First-principles data

r²SCAN predicts that Sr2RhH5 [I4mm, #107] has a formation energy per atom of -0.7 eV per atom.
r²SCAN predicts that Mn3Ni [Fm-3m, #225] has a formation energy per atom of -0.1 eV per atom.
r²SCAN gives Ni3In2 [P63/mmc, #194] a formation energy per atom of -0.2 eV per atom.
rev-vdW-DF2 gives Lu4O4TeSe [P2/m, #10] a formation energy per atom of -3.0 eV per atom.
r²SCAN gives Ti4CN3 [Pm-3m, #221] a formation energy per atom of -1.7 eV per atom.
r²SCAN+rVV10 gives Cs2AgSbCl6 double perovskite [Fm-3m, #225] a formation energy per atom of -1.6 eV per atom.
GGA-PBE gives BeB3O5F [P1] a formation energy per atom of -2.5 eV per atom.
GGA-PBE predicts that Co5H [I4/m, #87] has a formation energy per atom of 0.0 eV per atom.
r²SCAN gives Ba2HgO3 [Pnma, #62] a formation energy per atom of -2.0 eV per atom.
r²SCAN gives KGd2CuMo4O16 [C2/c, #15] a formation energy per atom of -2.5 eV per atom.
GGA-PBE gives AuIO4 [C2/c, #15] a formation energy per atom of -0.1 eV per atom.
r²SCAN gives Mg2InAlS4 [I-42m, #121] a formation energy per atom of -1.2 eV per atom.
In experiments on NaOH (rhombic, Cmcm), the formation enthalpy is -425 kJ/mol, or -1.47 eV/atom (298 K). r²SCAN+rVV10 predicts that NaOH [P213] has a formation energy per atom of -1.4 eV per atom.
r²SCAN gives Cs4Cu4Se5 [C2/m] a formation energy per atom of -0.8 eV per atom.
r²SCAN gives TiNb3S6 [P6322, #182] a formation energy per atom of -1.5 eV per atom.
r²SCAN predicts that LiMg3(PO4)(P2O7) [Pnma, #62] has a formation energy per atom of -2.8 eV per atom.